Task: estimate the r2SCAN+rVV10 result for a vacancy of O at the 180° domain wall on (010) in polar orthorhombic (Pca21) Hf0.5Zr0.5O2 (with the tetragonal pattern reversed and the polar layers in register, which is locally Pbca, cations ordered in planes that alternate along c, charge +1, defect at (0.25, 0.25, 0.25) of the non-polar parent's cell, 4-fold O site, one defect per 53 Å² of wall, wall moving with oxygen crossing the cation plane) (remark: not checked against measurements; uncorrected for its images' field, which can attract the wall).
Answer: barrier for the wall to step through the defect (easier direction) 0.937 eV, barrier for the wall to step through the defect (harder direction) 0.964 eV, highest overall climb for the wall to pass the defect (easier direction) 0.982 eV and highest overall climb for the wall to pass the defect (harder direction) 0.987 eV